DFT results

Within EAM (force field), Ag2CuAl2(010) (Imm2) (7.5 Å film) is found to have a surface energy of 1.1 J/m².
V8N(100) (P4_2/mnm) (8.6 Å film) was studied in r2SCAN+rVV10, where its surface energy equals 3.2 J/m².